Relaxed structures from a DFT study of Cr on Si's site at the Lomer edge dislocation in Si (Fd-3m)

They can include metastable forms and reference structures, such as a clean host or a free molecule. Learned potentials proposed many of the starting structures, and made any amorphous part.

The defect in the dipole's cell (CrSi559, charge -1, net moment 3 μB), relaxed in r2SCAN:
560
Lattice="19.118 -19.3038 -1.9265 19.1181 19.3038 1.9234 0 0 15.3992" pbc="T T T"
Si 19.191 -17.246 -0.002
Si 21.21 -15.864 -0.002
Si 17.379 -15.841 -0.002
Si 15.892 -11.675 -0.001
Si 19.626 -11.735 -0.002
Si 23.467 -11.729 -0.002
Si 12.12 -11.56 -0.003
Si 25.448 -10.365 -0.002
Si 14.044 -10.294 -0.002
Si 17.782 -10.312 -0.001
Si 21.55 -10.34 -0.002
Si 8.275 -6.47 0
Si 12.117 -6.47 -0.001
Si 15.832 -6.303 -0.001
Si 19.546 -6.176 -0.002
Si 23.41 -6.151 -0.002
Si 27.361 -6.032 -0.002
Si 31.284 -6.045 -0.002
Si 10.196 -5.236 -0.001
Si 6.492 -5.02 0
Si 13.901 -5.02 -0.001
Si 17.586 -4.808 -0.002
Si 21.411 -4.784 -0.002
Si 25.305 -4.725 -0.002
Si 33.341 -4.739 -0.002
Si 29.335 -4.582 -0.002
Si 9.006 -1.241 -0.001
Si 11.388 -1.242 0
Si 5.41 -0.763 0
Si 14.985 -0.759 -0.001
Si 26.806 -0.755 -0.003
Si 1.538 -0.706 0
Si 18.874 -0.68 -0.001
Si 35.9 -0.664 -0.003
Si 22.846 -0.48 -0.002
Si 31.952 -0.549 -0.003
Si 18.845 -18.59 1.924
Si 17.573 -14.483 1.923
Si 21.391 -14.493 1.923
Si 19.526 -13.104 1.923
Si 23.392 -13.132 1.923
Si 15.822 -12.988 1.924
Si 10.193 -9.013 1.923
Si 14.049 -9.008 1.923
Si 17.788 -8.974 1.923
Si 21.555 -8.947 1.922
Si 25.451 -8.929 1.922
Si 29.314 -8.927 1.924
Si 8.262 -7.746 1.924
Si 12.124 -7.746 1.924
Si 15.894 -7.619 1.923
Si 23.473 -7.559 1.92
Si 19.633 -7.55 1.921
Si 27.381 -7.481 1.922
Si 10.198 -3.99 1.924
Si 6.586 -3.719 1.925
Si 13.812 -3.717 1.924
Si 17.407 -3.446 1.921
Si 21.262 -3.389 1.907
Si 25.198 -3.327 1.926
Si 33.471 -3.341 1.924
Si 8.509 -2.475 1.924
Si 11.887 -2.476 1.925
Si 4.988 -2.096 1.925
Si 15.411 -2.094 1.923
Si 19.219 -2.037 1.916
Si 23.109 -1.955 1.881
Si 27.164 -1.967 1.949
Si 35.572 -2.019 1.923
Si 31.576 -1.903 1.927
Si 7.936 1.898 1.924
Si 12.445 1.897 1.924
Si 3.933 2.025 1.925
Si 16.441 2.028 1.923
Si 20.287 2.077 1.92
Si 23.946 2.117 1.869
Si 34.507 2.101 1.92
Si 27.583 2.432 1.892
Si 30.986 2.485 1.922
Si 10.19 3.112 1.924
Si 6.04 3.345 1.924
Si 14.337 3.346 1.925
Si 18.274 3.448 1.926
Si 25.635 3.665 1.902
Si 32.911 3.727 1.924
Si 29.266 3.968 1.91
Si 8.255 7.486 1.924
Si 12.129 7.484 1.925
Si 16.034 7.573 1.925
Si 19.867 7.579 1.927
Si 23.609 7.624 1.922
Si 27.374 7.742 1.92
Si 10.194 8.927 1.925
Si 14.057 8.934 1.925
Si 17.947 8.968 1.926
Si 21.722 8.988 1.924
Si 25.453 9.011 1.923
Si 29.306 9.009 1.922
Si 23.682 12.996 1.923
Si 16.113 13.14 1.925
Si 19.977 13.112 1.924
Si 18.114 14.5 1.924
Si 21.93 14.49 1.924
Si 29.362 -3.159 1.958
Si 22.057 3.529 1.951
Si 19.194 -17.246 3.848
Si 21.212 -15.863 3.848
Si 17.384 -15.839 3.848
Si 15.892 -11.675 3.849
Si 19.626 -11.735 3.847
Si 23.467 -11.729 3.847
Si 12.118 -11.563 3.844
Si 25.448 -10.365 3.847
Si 14.042 -10.296 3.846
Si 17.782 -10.312 3.848
Si 21.55 -10.34 3.846
Si 8.276 -6.47 3.849
Si 12.117 -6.471 3.849
Si 15.832 -6.304 3.848
Si 19.546 -6.174 3.841
Si 23.403 -6.158 3.847
Si 10.196 -5.236 3.849
Si 6.493 -5.02 3.849
Si 13.901 -5.021 3.849
Si 17.585 -4.807 3.845
Si 21.412 -4.778 3.833
Si 25.296 -4.736 3.843
Si 33.34 -4.739 3.85
Si 9.005 -1.241 3.849
Si 11.387 -1.243 3.849
Si 5.41 -0.762 3.85
Si 14.981 -0.761 3.848
Si 1.537 -0.705 3.85
Si 18.857 -0.7 3.844
Si 22.732 -0.66 3.839
Si 35.899 -0.663 3.847
Si 26.667 -0.555 3.819
Si 31.956 -0.542 3.847
Si 7.545 0.547 3.849
Si 12.844 0.547 3.849
Si 3.602 0.671 3.85
Si 16.788 0.673 3.846
Si 20.663 0.724 3.839
Si 24.519 0.791 3.798
Si 34.09 0.769 3.847
Si 28.11 1.242 3.84
Si 30.493 1.245 3.844
Si 10.191 4.574 3.849
Si 6.166 4.744 3.849
Si 25.6 4.998 3.823
Si 33.012 5.028 3.848
Si 29.295 5.223 3.835
Si 8.229 6.037 3.849
Si 12.153 6.037 3.85
Si 23.681 6.307 3.845
Si 27.376 6.461 3.841
Si 31.217 6.462 3.841
Si 21.724 10.324 3.849
Si 25.457 10.295 3.848
Si 19.879 11.745 3.85
Si 23.614 11.684 3.849
Si 22.119 15.847 3.849
Si 18.295 15.871 3.849
Si 20.31 17.254 3.848
Si 31.291 -6.056 3.861
Si 27.358 -6.038 3.851
Si 29.342 -4.607 3.866
Si 14.214 4.743 3.85
Si 18.103 4.817 3.852
Si 21.894 4.857 3.871
Si 16.104 6.172 3.851
Si 19.952 6.225 3.862
Si 14.06 10.367 3.851
Si 17.952 10.355 3.852
Si 16.036 11.739 3.851
Si 12.137 11.815 3.852
Si 18.846 -18.59 5.774
Si 17.575 -14.482 5.773
Si 21.391 -14.492 5.773
Si 19.528 -13.102 5.773
Si 23.393 -13.132 5.772
Si 15.822 -12.988 5.774
Si 10.191 -9.018 5.774
Si 14.047 -9.011 5.773
Si 17.788 -8.972 5.771
Si 21.552 -8.949 5.772
Si 25.448 -8.931 5.773
Si 29.313 -8.928 5.775
Si 8.264 -7.746 5.774
Si 12.123 -7.749 5.774
Si 15.892 -7.62 5.772
Si 23.47 -7.562 5.771
Si 19.633 -7.547 5.768
Si 27.377 -7.484 5.774
Si 10.195 -3.99 5.774
Si 6.584 -3.718 5.774
Si 13.808 -3.719 5.774
Si 17.395 -3.453 5.772
Si 21.224 -3.426 5.77
Si 25.165 -3.339 5.769
Si 33.461 -3.338 5.773
Si 29.313 -3.115 5.77
Si 8.507 -2.475 5.774
Si 11.884 -2.477 5.774
Si 4.986 -2.096 5.775
Si 15.405 -2.095 5.773
Si 19.203 -2.045 5.77
Si 23.062 -2.008 5.767
Si 35.567 -2.017 5.772
Si 27.054 -1.887 5.762
Si 31.564 -1.893 5.772
Si 7.937 1.897 5.774
Si 12.45 1.896 5.774
Si 3.935 2.025 5.775
Si 16.453 2.024 5.773
Si 20.312 2.058 5.77
Si 24.108 2.096 5.757
Si 34.516 2.103 5.772
Si 27.615 2.474 5.768
Si 30.995 2.478 5.77
Si 10.193 3.111 5.774
Si 6.041 3.345 5.774
Si 14.345 3.344 5.774
Si 18.294 3.441 5.773
Si 22.119 3.467 5.77
Si 25.696 3.725 5.768
Si 32.917 3.724 5.772
Si 29.304 3.99 5.77
Si 8.255 7.486 5.774
Si 12.129 7.484 5.775
Si 16.035 7.573 5.776
Si 19.867 7.581 5.784
Si 23.615 7.622 5.77
Si 27.374 7.739 5.768
Si 10.194 8.927 5.775
Si 14.057 8.934 5.776
Si 17.947 8.97 5.781
Si 21.725 8.986 5.773
Si 25.456 9.012 5.773
Si 29.305 9.007 5.77
Si 23.683 12.997 5.773
Si 16.112 13.142 5.775
Si 19.978 13.112 5.775
Si 18.114 14.501 5.775
Si 21.93 14.491 5.774
Si 19.194 -17.246 7.699
Si 21.212 -15.863 7.698
Si 17.385 -15.839 7.698
Si 15.894 -11.672 7.698
Si 19.626 -11.735 7.698
Si 23.466 -11.73 7.697
Si 12.119 -11.562 7.704
Si 25.446 -10.367 7.697
Si 14.043 -10.294 7.701
Si 17.784 -10.308 7.698
Si 21.549 -10.34 7.698
Si 8.274 -6.471 7.699
Si 12.115 -6.472 7.698
Si 15.828 -6.306 7.698
Si 19.536 -6.186 7.698
Si 23.398 -6.161 7.697
Si 27.35 -6.033 7.697
Si 31.275 -6.037 7.697
Si 10.195 -5.236 7.699
Si 6.492 -5.02 7.699
Si 13.898 -5.022 7.698
Si 17.58 -4.81 7.698
Si 21.399 -4.796 7.698
Si 25.29 -4.733 7.697
Si 33.334 -4.735 7.698
Si 29.314 -4.571 7.697
Si 9.005 -1.242 7.699
Si 11.387 -1.243 7.699
Si 5.41 -0.763 7.7
Si 14.981 -0.762 7.698
Si 1.537 -0.706 7.7
Si 18.855 -0.704 7.698
Si 22.728 -0.662 7.698
Si 35.9 -0.663 7.697
Si 26.663 -0.547 7.697
Si 31.955 -0.542 7.697
Si 7.545 0.547 7.699
Si 12.844 0.546 7.699
Si 3.602 0.671 7.7
Si 16.788 0.672 7.698
Si 20.663 0.718 7.698
Si 24.531 0.775 7.698
Si 34.091 0.769 7.697
Si 28.115 1.246 7.697
Si 30.497 1.248 7.698
Si 10.193 4.573 7.699
Si 6.167 4.743 7.699
Si 14.219 4.741 7.699
Si 18.113 4.809 7.698
Si 21.93 4.817 7.699
Si 25.604 5.021 7.698
Si 33.012 5.026 7.698
Si 29.307 5.234 7.698
Si 8.23 6.037 7.699
Si 12.156 6.035 7.699
Si 16.112 6.167 7.698
Si 19.976 6.2 7.699
Si 23.68 6.313 7.698
Si 27.387 6.471 7.698
Si 31.226 6.471 7.697
Si 21.727 10.322 7.698
Si 25.458 10.296 7.698
Si 14.062 10.364 7.704
Si 17.949 10.362 7.7
Si 16.033 11.743 7.7
Si 19.881 11.744 7.699
Si 23.615 11.684 7.698
Si 12.14 11.808 7.707
Si 22.117 15.847 7.698
Si 18.29 15.872 7.699
Si 20.308 17.254 7.698
Si 18.845 -18.59 9.623
Si 17.573 -14.483 9.624
Si 21.39 -14.492 9.623
Si 19.526 -13.103 9.623
Si 23.392 -13.132 9.623
Si 15.822 -12.986 9.623
Si 10.193 -9.013 9.625
Si 14.05 -9.007 9.625
Si 17.788 -8.973 9.626
Si 21.552 -8.949 9.623
Si 25.449 -8.931 9.622
Si 29.313 -8.929 9.62
Si 8.262 -7.746 9.624
Si 12.124 -7.746 9.624
Si 15.894 -7.618 9.625
Si 23.47 -7.562 9.624
Si 19.633 -7.547 9.628
Si 27.377 -7.484 9.621
Si 10.195 -3.99 9.624
Si 6.584 -3.719 9.624
Si 13.808 -3.719 9.623
Si 17.395 -3.454 9.624
Si 21.224 -3.426 9.625
Si 25.165 -3.339 9.626
Si 33.461 -3.338 9.623
Si 29.313 -3.115 9.625
Si 8.507 -2.475 9.624
Si 11.884 -2.477 9.624
Si 4.986 -2.096 9.625
Si 15.405 -2.095 9.624
Si 19.203 -2.045 9.626
Si 23.062 -2.008 9.628
Si 35.567 -2.017 9.622
Si 27.054 -1.887 9.632
Si 31.564 -1.893 9.623
Si 7.937 1.897 9.624
Si 12.45 1.896 9.624
Si 3.935 2.025 9.624
Si 16.453 2.024 9.624
Si 20.312 2.058 9.626
Si 24.108 2.095 9.64
Si 34.516 2.103 9.622
Si 27.615 2.474 9.626
Si 30.995 2.478 9.626
Si 10.193 3.111 9.624
Si 6.041 3.345 9.624
Si 14.345 3.344 9.624
Si 18.293 3.441 9.624
Si 22.119 3.467 9.628
Si 25.696 3.725 9.628
Si 32.917 3.724 9.623
Si 29.303 3.99 9.626
Si 8.255 7.484 9.624
Si 12.13 7.482 9.624
Si 16.039 7.568 9.622
Si 19.868 7.58 9.613
Si 23.616 7.622 9.626
Si 27.374 7.739 9.628
Si 10.194 8.924 9.624
Si 14.062 8.926 9.623
Si 17.948 8.968 9.618
Si 21.726 8.986 9.624
Si 25.457 9.011 9.623
Si 29.306 9.007 9.625
Si 23.682 12.997 9.623
Si 16.108 13.144 9.624
Si 19.976 13.113 9.623
Si 18.112 14.501 9.623
Si 21.928 14.491 9.623
Si 19.191 -17.246 11.548
Si 21.21 -15.864 11.548
Si 17.379 -15.84 11.548
Si 15.892 -11.675 11.549
Si 19.626 -11.735 11.548
Si 23.467 -11.729 11.548
Si 25.448 -10.365 11.548
Si 14.044 -10.294 11.549
Si 17.782 -10.312 11.549
Si 21.55 -10.339 11.549
Si 8.275 -6.47 11.549
Si 12.117 -6.47 11.549
Si 23.403 -6.158 11.548
Si 31.291 -6.057 11.533
Si 27.358 -6.039 11.544
Si 10.196 -5.236 11.549
Si 6.492 -5.021 11.549
Si 13.901 -5.02 11.549
Si 33.341 -4.741 11.545
Si 29.342 -4.607 11.529
Si 9.005 -1.241 11.549
Si 11.387 -1.243 11.549
Si 5.41 -0.763 11.549
Si 14.981 -0.762 11.549
Si 1.538 -0.706 11.55
Si 35.899 -0.663 11.547
Si 31.956 -0.542 11.548
Si 7.545 0.546 11.549
Si 12.844 0.547 11.549
Si 3.602 0.67 11.549
Si 34.09 0.769 11.546
Si 10.191 4.573 11.549
Si 6.166 4.743 11.549
Si 14.214 4.742 11.549
Si 18.104 4.815 11.546
Si 21.894 4.856 11.527
Si 33.013 5.029 11.546
Si 8.229 6.037 11.549
Si 12.153 6.035 11.549
Si 16.106 6.17 11.548
Si 19.953 6.224 11.535
Si 21.724 10.324 11.547
Si 25.457 10.295 11.548
Si 14.063 10.362 11.543
Si 17.953 10.355 11.546
Si 16.036 11.738 11.546
Si 19.879 11.745 11.547
Si 23.614 11.684 11.547
Si 12.141 11.808 11.54
Si 22.117 15.847 11.548
Si 18.29 15.872 11.548
Si 20.308 17.254 11.548
Si 12.12 -11.559 11.55
Si 15.833 -6.303 11.55
Si 19.546 -6.174 11.555
Si 17.586 -4.806 11.552
Si 21.412 -4.778 11.563
Si 25.297 -4.736 11.552
Si 18.857 -0.7 11.552
Si 22.732 -0.66 11.558
Si 26.668 -0.555 11.576
Si 16.788 0.673 11.55
Si 20.663 0.724 11.557
Si 24.52 0.791 11.598
Si 28.11 1.242 11.554
Si 30.493 1.245 11.552
Si 25.6 4.998 11.573
Si 29.296 5.223 11.56
Si 23.681 6.307 11.551
Si 27.376 6.461 11.555
Si 31.218 6.463 11.553
Si 29.362 -3.16 13.437
Si 27.165 -1.967 13.445
Si 22.058 3.527 13.447
Si 18.845 -18.591 13.473
Si 17.573 -14.483 13.473
Si 21.39 -14.493 13.473
Si 19.526 -13.104 13.473
Si 23.392 -13.132 13.472
Si 15.82 -12.989 13.473
Si 10.193 -9.012 13.474
Si 14.05 -9.007 13.473
Si 17.788 -8.974 13.474
Si 21.555 -8.947 13.473
Si 25.451 -8.929 13.472
Si 29.314 -8.927 13.472
Si 8.262 -7.746 13.474
Si 12.125 -7.746 13.474
Si 15.894 -7.618 13.474
Si 23.474 -7.559 13.474
Si 19.633 -7.549 13.475
Si 27.381 -7.481 13.473
Si 10.198 -3.99 13.474
Si 6.586 -3.719 13.474
Si 13.813 -3.717 13.474
Si 17.408 -3.446 13.476
Si 21.262 -3.389 13.489
Si 25.197 -3.327 13.469
Si 33.472 -3.342 13.471
Si 8.508 -2.475 13.474
Si 11.887 -2.476 13.474
Si 4.988 -2.096 13.474
Si 15.411 -2.094 13.474
Si 19.219 -2.036 13.481
Si 23.108 -1.955 13.515
Si 35.572 -2.019 13.471
Si 31.577 -1.904 13.467
Si 7.936 1.898 13.474
Si 12.445 1.897 13.474
Si 3.933 2.025 13.474
Si 16.441 2.028 13.474
Si 20.287 2.077 13.476
Si 23.949 2.116 13.528
Si 34.508 2.102 13.473
Si 27.584 2.432 13.502
Si 30.987 2.486 13.473
Si 10.19 3.111 13.474
Si 6.04 3.345 13.474
Si 14.337 3.345 13.474
Si 18.275 3.447 13.472
Si 25.636 3.665 13.494
Si 32.912 3.728 13.47
Si 29.267 3.968 13.484
Si 8.255 7.486 13.473
Si 12.129 7.484 13.473
Si 16.034 7.573 13.473
Si 19.867 7.579 13.47
Si 23.609 7.624 13.474
Si 27.374 7.742 13.476
Si 10.193 8.927 13.473
Si 14.057 8.934 13.472
Si 17.947 8.968 13.472
Si 21.722 8.988 13.472
Si 25.453 9.011 13.473
Si 29.305 9.009 13.473
Si 23.682 12.997 13.473
Si 16.113 13.139 13.472
Si 19.977 13.112 13.473
Si 18.114 14.5 13.473
Si 21.93 14.49 13.473
Si 7.545 0.546 15.399
Si 12.845 0.548 15.399
Si 3.602 0.67 15.399
Si 16.792 0.677 15.398
Si 20.688 0.741 15.398
Cr 24.833 0.835 15.4
Si 34.087 0.763 15.396
Si 28.119 1.144 15.397
Si 30.508 1.252 15.397
Si 10.19 4.574 15.399
Si 6.166 4.744 15.399
Si 14.212 4.744 15.399
Si 18.101 4.817 15.398
Si 21.894 4.847 15.398
Si 25.592 5.005 15.398
Si 33.01 5.026 15.397
Si 29.296 5.231 15.397
Si 8.229 6.037 15.399
Si 12.152 6.037 15.399
Si 16.103 6.173 15.399
Si 19.955 6.22 15.398
Si 23.673 6.31 15.398
Si 27.372 6.462 15.398
Si 31.219 6.466 15.397
Si 21.723 10.323 15.398
Si 25.456 10.295 15.398
Si 14.06 10.367 15.398
Si 17.952 10.355 15.398
Si 16.036 11.739 15.398
Si 19.879 11.745 15.398
Si 23.613 11.684 15.398
Si 12.137 11.815 15.397
Si 22.119 15.847 15.398
Si 18.295 15.871 15.398
Si 20.31 17.253 15.398
